crystal, space group, system, theory, energy of formation [eV]
TaRuSi, "P2₁/m, monoclinic", "neutral ruthenium-on-silicon antisite defect (Ru_Si) (next to 3 Ru and 6 Ta), 36-atom host supercell, chemical potentials taken from the elemental phases", GGA-PBEsol, 2.62